DFT results

We ran r2SCAN+SOC on rocksalt tin monophosphide (remark: not checked against measurements) and found that its electron-phonon coupling constant λ is 0.573, its transport electron-phonon coupling constant λ_tr is 0.664 and its logarithmic average phonon energy ω_log is 19.3 meV.

Experiment gives Li (phase not stated) an electron–phonon coupling constant of 0.4 (recommended thermodynamic lambda). We ran RPBE on Li (lithium) [Fm-3m, No. 225] (remark: not checked against measurements) and found that its electron-phonon coupling constant λ is 0.367, its transport electron-phonon coupling constant λ_tr is 0.370 and its logarithmic average phonon energy ω_log is 18.9 meV.

When Lu1 Ni2 Si2 [I4/mmm, No. 139] is calculated with RPBE (remark: not checked against measurements), the electron-phonon coupling constant λ is 0.387, the transport electron-phonon coupling constant λ_tr (along a) is 0.428, the transport electron-phonon coupling constant λ_tr (along c) is 0.432 and the logarithmic average phonon energy ω_log is 19.1 meV.

We ran r2SCAN+SOC on CrB-type zirconium monosilicide (remark: not checked against measurements) and found that its electron-phonon coupling constant λ is 0.169, its transport electron-phonon coupling constant λ_tr (along a) is 0.162, its transport electron-phonon coupling constant λ_tr (along b) is 0.170, its transport electron-phonon coupling constant λ_tr (along c) is 0.168 and its logarithmic average phonon energy ω_log is 25.3 meV.